DFT results

amorphous InGaZnO4 of low density (5.53 g/cm³), Ga atom (bonded to 4 O at 1.84 to 1.87 Å), defect-free, quenched sample 2; r2SCAN with semicore states (remark: such values missed their lab check; a learned potential made the glass); gallium-71 quadrupolar coupling C_Q -11.6 MHz
reaction acac* → CH3CCHC(CH3)O* + O* on Al-terminated RuAl(100), acac: acetylacetonate; rev-vdW-DF2; C-O separation at the saddle point for the dissociating bond 1.93 Å; ν$_{imag}$ of the transition state (magnitude, slab frozen) 271 cm^-1; net charge on the adsorbate at the saddle point (Bader partitioning) -2.58 e; ZPE correction to the forward barrier -0.06 eV
alpha-alumina (R$\bar{3}$c), Si diffusing interstitially, path: the lowest for long-range travel, charge +4; PBEsol (remark: depends on the cell's size; a rival form or path lies close; not checked against measurements); volume of migration, defined as +∂E$_{m}$/∂p 5.8 Å3; ∂E$_{m}$/∂ε$_{biax}$ in the (001) plane, tensile strain positive -48 meV/%; minimum strain derivative of the migration barrier over orientations, uniaxial stress along [100] (tensile strain positive) -79 meV/%; (∂E$_{m}$/∂ε)_max over orientations, uniaxial stress along [100], tension positive 26 meV/%
perovskite SrHfO$_{3}$ with 1 Hf replaced by Al and 1 O by F in a supercell of 8 formula units, lowest arrangement found, stress-free, space group P1, pseudocubic axes a ≤ b ≤ c; r2SCAN+rVV10 (remark: this method missed its lab check); soft-mode frequency ω$_{s}$ in the a direction 81 cm^-1; b-axis soft-mode frequency 209 cm^-1; wavenumber of the soft transverse optical phonon polarised along c 81 cm^-1; a-axis soft-mode contribution normalized to the a-axis ionic dielectric constant 0.07; fraction of the b-axis ionic permittivity due to the soft mode 0.09; soft-mode fraction of the ionic dielectric constant along c 0.10
wurtzite aluminum nitride, H$_{\mathrm{N}}$ defect, charge +2, no free-carrier scattering, 1e20 defects/cm³; HSE06 (partly with r2SCAN force constants) + T-matrix and Boltzmann transport (remark: the same calculation in r2SCAN missed its lab check on dopants that give free carriers; the defect's scattering is probably a little low); ⟨τ$_{ph}$-def⁻¹⟩ at 2 THz 0.50 ns⁻¹; ⟨τ$_{ph}$-def⁻¹⟩ at 3 THz 3.7 ns⁻¹; ⟨τ$_{ph}$-def⁻¹⟩ at 4 THz 85 ns⁻¹; ⟨τ$_{ph}$-def⁻¹⟩ at 6 THz 160 ns⁻¹; ⟨τ$_{ph}$-def⁻¹⟩ at 8 THz 130 ns⁻¹; ⟨τ$_{ph}$-def⁻¹⟩ at 12 THz 120 ns⁻¹
InMe3 adsorbed on bare CoSi2(111), ending in a Si-Co-Si trilayer, coverage 0.91 per nm², intact; rev-vdW-DF2 (remark: not checked against measurements; at best metastable, as a reacted form is lower in r2SCAN+rVV10); adsorption energy E$_{ads}$ (negative = exothermic) -0.79 eV
adsorbed-state dissociation Al(CH3CH(CH2)CH3)Cl2* → AlCl2* + CH3CH(CH2)CH3* on Al3Sc(111) terminated by both Al and Sc; optB88-vdW//rev-vdW-DF2 (remark: this method puts whole depositions too far uphill); reaction energy at infinite separation of the adsorbed species 0.33 eV
t-ZrO$_{2}$:Sc (P42/nmc) with 6.25% Sc on the cation sublattice and 1.56% charge-compensating V_O on the O sublattice, clamped to the polar phase's (111) plane at +3% biaxial strain, in its own lowest orientation, one quasi-random Zr30Sc2O63 cell; HSE06 on r2SCAN+rVV10 geometries (remark: the same calculation in r2SCAN+rVV10 missed its lab check; the polar phase is strongly distorted; the tetragonal cell is distorted, and is tetragonal only on average); total energy relative to the ferroelectric orthorhombic (Pca2_1) film -10.8 meV per formula unit
ferroelectric o-phase (Pca21) Hf$_{0.5}$Zr$_{0.5}$O$_{2}$ (001) layer between two grounded Ti-terminated TiN (111) contacts, 8 cation planes thick, ordered alloy, rock-salt TiN strained to fit the film, abrupt single-domain model, polarization counted from cubic fluorite, with 1 O added for each outermost cation at its top interface, polarized away from the top interface; LDA on r2SCAN+rVV10 geometries (remark: the same calculation in HSE06 missed its lab check; the film became distorted at an interface); φ$_{Bn}$ at the interface where P points from the electrode into the film 1.25 eV; Schottky barrier for electrons Φ$_{Bn}$ (P toward the contact) 0.35 eV; depth of the valence-band maximum below the electrode Fermi level (P away from the interface) 2.69 eV; p-type SBH (polarization into the interface) 3.59 eV
hafnium silicate (HfSiO$_{4}$) (I4$_{1}$/amd), H$_{\mathrm{i}}$ defect, charge 0, spin 1/2, about C2 symmetry, nucleus: O with 1 Si at 1.63 Å and 2 Hf at 2.12 to 2.26 Å, 2.49 Å from the atom with the most spin, mean of 2 alike; DD-PBE0 on HSE06 geometries (remark: this charge is never the stable one); ¹⁷O A$_{iso}$ -5.85 MHz; b(¹⁷O) in A∥ = a + 2b -2.74 MHz; integrated spin magnetization in the atom's Voronoi volume 0.014 electrons
zirconium diboride (ZrB$_{2}$) (P6/mmm), Al in solid solution, rich limits set by the pure elements or spontaneous vacancies, ignoring other compounds; PBEsol on r2SCAN geometries (remark: not checked against measurements; may not be converged with the cell's size; this route is in doubt); equilibrium activation energy for diffusion by the interstitial mechanism, relative to its most stable site (Zr-rich limit) 10.28 eV; equilibrium activation energy for diffusion by the interstitial mechanism, relative to its most stable site (B-rich limit) 11.82 eV
dissociative electron attachment to gas-phase CuH producing Cu⁻ and H; CCSD(T)//ωB97X-D3(BJ) (remark: not checked against measurements); thermochemical threshold E$_{th}$(0 K) 1.51 eV
reaction RhF(CO)$_{3}$(g) + e⁻ → Rh(CO)$_{3}$(g) + F⁻(g); CCSD(T)//ωB97X-D3(BJ) (remark: not checked against measurements); thermochemical threshold E$_{th}$(0 K) 1.02 eV
SiBCN glass (H atomic fraction 8%, model stoichiometry Si$_{28}$B$_{24}$N$_{54}$C$_{8}$H$_{10}$), reaction Si-N + H2 → Si-H + H-N of one molecule with one Si-N bond, at one 1.75 Å bond picked as typical, with the attacked Si bonded to 4 N, and the leaving N to 1 B and 2 Si at angles of 109° and 129° to the bond; r2SCAN+rVV10 (remark: the glass is a bond-switching model; other bonds change too; this glass's gap and easiest reactions may be those of defects; the attacked bond doesn't fully break); ZPE correction to the reaction energy (from the gas-phase molecule and pristine glass) 0.37 eV
CuAu-I AlGaAs$_{2}$, Ta$_{\mathrm{Al}}$ defect, an ordered alloy; r2SCAN with HSE06 band edges (remark: spin-orbit coupling matters here, and is left out; less sure for a partly filled d or f shell); ε(+2/+1) − E$_{v}$ 0.35 eV; E$_{c}$ − ε(+2/+1) 1.50 eV; ε(+1/0) − E$_{v}$ 0.84 eV; E$_{c}$ − ε(+1/0) 1.01 eV
the gas-phase reaction SiHMe(OEt)2 → SiH2Me(OEt) + MeCHO; ωB97M-V//PBE0-D3(BJ) in PySCF (remark: not checked against measurements); single-step enthalpy barrier at 298 K 277.4 kJ mol⁻¹
ruthenium interstitial in amorphous Al$_{2}$SiO$_{5}$, Fermi level at mid-gap; r2SCAN+rVV10 on r2SCAN geometries (remark: not checked against measurements; a learned potential made the glass; a higher charge may be more stable); energetically favoured charge state 1 e
octafluorocyclobutane adsorbed on Ge(100)-(2×1), with one Cl on each dimer atom, coverage 0.78 per nm², intact; r2SCAN+rVV10; closest-contact distance between adsorbate F and surface Cl atoms not bonded to each other 3.27 Å
Sc-substituted polar orthorhombic Hf$_{0.5}$Zr$_{0.5}$O$_{2}$ with Sc on 6.25% of cation sites and 1.56% of the O sites vacant to compensate it, clamped to the polar phase's (111) plane at +2% biaxial strain, in its own lowest orientation, one quasi-random Hf15Zr15Sc2O63 cell; r2SCAN+rVV10 (remark: not checked against measurements); min(a$_{pc}$, b$_{pc}$, c$_{pc}$) 5.077 Å; pseudocubic lattice parameter b$_{pc}$, with a$_{pc}$ ≤ b$_{pc}$ ≤ c$_{pc}$ 5.112 Å; largest of the three pseudocubic cell lengths 5.284 Å
α-cristobalite SiO2(101) with 4.9 single silanols per nm², gain peak (mostly the bend of OH bonded to Si) in the infrared difference spectrum (after less before, reacting groups only, field normal to the surface, 20 cm-1 line width) of the step O-SiH2I* + H2O → O-SiH2(OH)* + HI (earlier: SiH2I2 binds at O-H and loses I as HI), 1.6 nm² cell; r2SCAN+rVV10 (remark: such values missed their lab check in r2SCAN+rVV10; the product may have lower forms); wave number (harmonic) 1112 cm^-1
amorphous Si$_{3}$N$_{4}$ with surface densities of 4.3 NH$_{2}$ and 4.3 NH per nm², tetrakis(ethylmethylamido)hafnium adsorbed on a full inhibitor layer of acetic acid (bound by AcOH + NH2* → C2H3O2* + NH3; 4.3 per nm²), 1.16 nm² cell, gas at 10 Pa; transition-state theory on HSE06-D3(BJ)//r2SCAN+rVV10 (remark: not checked against measurements; crowded by its periodic images; one patch of a glass that a learned potential made; the slab has a lower form; with estimated vibrations); log₁₀ of the equilibrium fractional surface coverage of the undissociated molecule at 250 °C, reactions excluded -7.9
initially clean NiSi(010) (Pnma setting, b the shortest axis) after adsorption of 0.9 Br/nm², reaction HBr(g) → Br(surface) + 1/2 H2(g), 1.13 nm² cell; rev-vdW-DF2//r2SCAN+rVV10 (remark: not checked against measurements; the starting surface has a lower form); average ΔE of reaction over the coverage range from zero to the present coverage -1.55 eV
aqueous-phase oxidation of In(OH)$_{2}$(H$_{2}$O)-AsH$_{2}$ (a model cluster for InAs) with Br$_{2}$ at the In-As bond, 3 further explicit waters, etchant at 1 mol/L, multistep oxidation; ωB97M-V/SMD//B3LYP-D4 (remark: this method missed its lab check; another path, with a much lower barrier, may be taken instead; rough, as its top isn't a saddle; the metal has fewer neighbors than in many solids, so may react far more easily than its film; the metal may hold too few waters; ωB97M-V's barriers on metals are below measured ones); activation free energy at 25 °C (largest rise from the reactants or any earlier minimum) 12.4 kJ mol⁻¹; decadic logarithm of the Eyring–Polanyi rate per bond in s⁻¹ at 25 °C with etchant at 1 mol dm⁻³ 10.6
(10$\bar{1}$4) NiCl$_{2}$, reaction NiH* + Cl* + H2(g) → NiH2* + HCl(g) at a top Ni atom (originally bonded to 5 Cl), 1.44 nm² cell; HSE06-D3(BJ)//r2SCAN+rVV10 (remark: not checked against measurements; a state may be metastable; includes a rearrangement of the surface); reaction energy for uptake of the ligand 1.51 eV